| Formula | Symmetry | System | Functional | Remark | Result | experimental value |
|---|---|---|---|---|---|---|
| Kr | Fm-3m | - | HSE06+BSE | doubtful: the result may owe much to the strain of another method's geometry | binding energy of the lowest direct exciton 2.051 eV; energy of the lowest bright exciton 6.593 eV; refractive index at 589 nm with excitons 1.469 | Kr (fcc, Fm-3m): exciton binding energy = 1.53 eV (Wannier series Rydberg from n>1 states; n=1 exciton deviates, exciton series spectra); Kr (solid, Fm-3m): refractive index = 1.367 (at 589 nm, 67 K) |
| O3S | P21/c | +3% biaxial strain parallel to (001), zero out-of-plane strain | HSE06+BSE | - | binding energy of the lowest direct exciton 2.347 eV; energy of the lowest bright exciton 5.525 eV; onset of strong absorption (10 per μm) 5.395 eV; reflectance at 589 nm 6.419 %; refractive index at 589 nm 1.679 | - |